{"formula": "monoclinic ZrO2 (P21/c) with compensating vacancies on 1.56% of the O sites and 6.25 cat.% Y successively filling adjacent cation planes perpendicular to the b axis of the polar phase", "case": "Zr30Y2O63 cell at its equilibrium lattice parameters", "xc": "HSE", "direction-averaged clamped-strain static permittivity": 19.2, "orientationally averaged ε_∞": 4.44, "smallest principal value of ε_r^S (static)": 16.3, "intermediate principal value of the clamped static dielectric tensor": 19.9, "highest principal static k value at fixed strain": 21.2}
{"formula": "m-phase ZrO2 (P21/c) with a titanium content of 6.25% of all cations", "case": "epitaxially strained to the (001) plane of the polar phase at -2% biaxial strain, in its own lowest-energy orientation, single Zr30Ti2O64 SQS", "xc": "r2SCAN+rVV10", "remark": "not checked against measurements", "direction-averaged clamped-strain static permittivity": 20.1, "zero-frequency out-of-plane permittivity, strain-clamped, with the long axis along the film normal and an in-plane twofold axis": 16.6, "orientationally averaged ε_∞": 5.03, "smallest principal value of ε_r^S (static)": 16.3, "intermediate principal value of the clamped static dielectric tensor": 21.5, "highest principal static k value at fixed strain": 22.5}
{"formula": "t-phase Hf0.5Zr0.5O2 (space group P42/nmc)", "case": "epitaxially strained to the (111) plane of the polar phase at +1% biaxial strain, in its own lowest-energy orientation, single Hf16Zr16O64 SQS", "xc": "DFT-LDA", "remark": "the same calculation in r2SCAN+rVV10 missed its lab check; functionals disagree widely", "direction-averaged clamped-strain static permittivity": 51.6, "out-of-plane static dielectric constant (constant strain, fourfold axis ~55° from the surface normal)": 39.2, "smallest principal value of ε_r^S (static)": 18.7, "intermediate principal value of the clamped static dielectric tensor": 54.3, "highest principal static k value at fixed strain": 81.8}
{"formula": "tetragonal (P42/nmc) Hf0.5Zr0.5O2 with Ti on 6.25% of the cation sites", "case": "clamped to the polar phase's (001) plane at -2% biaxial strain, in its own lowest orientation, one quasi-random Hf15Zr15Ti2O64 cell", "xc": "r2SCAN+rVV10", "remark": "this method missed its lab check; functionals disagree widely", "direction-averaged clamped-strain static permittivity": 45.1, "static relative permittivity perpendicular to the film plane, strain held fixed, 4-fold axis lying in the plane": 64.7, "smallest principal value of ε_r^S (static)": 18.6, "intermediate principal value of the clamped static dielectric tensor": 48.3, "highest principal static k value at fixed strain": 68.4}
{"formula": "monoclinic (P21/c) ZrO2", "case": "clamped to the polar phase's (011) plane at -2% biaxial strain, in its own lowest orientation", "xc": "DFT-LDA", "remark": "not checked against measurements", "direction-averaged clamped-strain static permittivity": 21.1, "static permittivity normal to the film (at fixed strain, with its long axis at about 45° to the film's normal, its twofold axis in the film's plane and the normal within its acute angle)": 19.5, "orientationally averaged ε_∞": 5.27, "smallest principal value of ε_r^S (static)": 16.8, "intermediate principal value of the clamped static dielectric tensor": 21.5, "highest principal static k value at fixed strain": 25.0}
{"formula": "anatase TiO2 with 1 Ca for Ti and 2 F for O in 8 formula units", "case": "lowest arrangement found, stress-free, space group P-42m, the ideal anatase cell's axes a ≤ b, single domain at 0 K and fixed strain", "xc": "GGA-PBEsol", "remark": "the same calculation in r2SCAN+rVV10 missed its lab check", "⟨ε_s⟩": 38.3, "static dielectric constant along a": 46.5, "static dielectric constant along b": 46.5, "static ε_r along c": 21.8}
{"formula": "tetragonal polymorph of ZrO2 (P42/nmc) with 6.25% of its cation sites taken by Gd and 6.25% by Nb", "case": "cell and ions relaxed to zero stress, single Zr28Gd2Nb2O64 SQS cell", "xc": "r²SCAN", "remark": "the same calculation in r2SCAN+rVV10 missed its lab check", "direction-averaged clamped-strain static permittivity": 48.5, "smallest principal value of ε_r^S (static)": 20.1, "intermediate principal value of the clamped static dielectric tensor": 59.5, "highest principal static k value at fixed strain": 65.9}
{"formula": "monoclinic (P21/c) HfO2 with Al on 6.25% of the cation sites and compensating vacancies on 1.56% of the O sites", "case": "clamped to the polar phase's (001) plane at +1% biaxial strain, in its own lowest orientation, one quasi-random Hf30Al2O63 cell", "xc": "r²SCAN", "remark": "not checked against measurements", "direction-averaged clamped-strain static permittivity": 17.1, "ε_r,⊥ (static, clamped), long axis and twofold axis in the film's plane": 19.8, "orientationally averaged ε_∞": 4.44, "smallest principal value of ε_r^S (static)": 14.4, "intermediate principal value of the clamped static dielectric tensor": 17.0, "highest principal static k value at fixed strain": 20.0}
{"formula": "Al–Gd co-doped polar o-phase HfO2 (Pca2_1) with Al on 3.12% and Gd on 3.12% of cation sites, compensated by vacancies on 1.56% of O sites", "case": "cell and ions relaxed to zero stress, single Hf30AlGdO63 SQS cell", "xc": "r2SCAN+rVV10", "direction-averaged clamped-strain static permittivity": 21.1, "ε_aa(0) at fixed strain, a being the long axis": 18.3, "strain-clamped static dielectric constant ε_bb": 22.7, "low-frequency dielectric constant along [001], the polar axis, at constant strain": 22.3}
{"formula": "anatase-type TiO2 with Ti-site co-doping by 1 Sr and 2 Ta per 16 formula units", "case": "lowest in energy of the arrangements tried, relaxed to σ_ij = 0, C2 space group, ideal anatase frame with a ≤ b, one domain, fixed-strain response at 0 K", "xc": "GGA-PBEsol", "remark": "the same calculation in r2SCAN+rVV10 missed its lab check", "⟨ε_s⟩": 44.2, "static dielectric constant along a": 52.5, "static dielectric constant along b": 52.5, "static ε_r along c": 27.6}
{"formula": "monoclinic (P21/c) HfO2 with Al on 12.5% of the cation sites and compensating vacancies on 3.12% of the O sites", "case": "stress-free, one quasi-random Hf28Al4O62 cell", "xc": "DFT-LDA", "direction-averaged clamped-strain static permittivity": 17.2, "smallest principal value of ε_r^S (static)": 14.3, "intermediate principal value of the clamped static dielectric tensor": 18.3, "highest principal static k value at fixed strain": 19.1}
{"formula": "Al-substituted polar orthorhombic Hf0.5Zr0.5O2 with Al on 6.25% of cation sites and 1.56% of the O sites vacant to compensate it", "case": "(001) thin film under 0% biaxial strain, one quasirandom Hf15Zr15Al2O63 supercell", "xc": "r2SCAN+rVV10", "remark": "not checked against measurements", "direction-averaged clamped-strain static permittivity": 25.3, "through-thickness static dielectric constant at fixed strain": 30.1, "orientationally averaged ε_∞": 4.79, "ε_aa(0) at fixed strain, a being the long axis": 20.2, "strain-clamped static dielectric constant ε_bb": 25.6, "low-frequency dielectric constant along [001], the polar axis, at constant strain": 30.1}
{"formula": "rutile-phase TiO2 containing 1 Pb in place of Ti and 1 vacant O site per 8 formula units", "case": "lowest-energy config. found, zero-stress cell, s.g. Cm, ideal-rutile axes a ≤ b, monodomain, const. strain, 0 K", "xc": "r2SCAN+rVV10 with PBEsol's Born charges and ε∞", "remark": "this method missed its lab check; the rutile cell is partly reconstructed; the cell is polar, so this may be a frozen ferroelectric's response; undoped rutile TiO2 comes out much too soft", "⟨ε_s⟩": 53.7, "static dielectric constant along a": 51.4, "static dielectric constant along b": 51.4, "static ε_r along c": 58.4}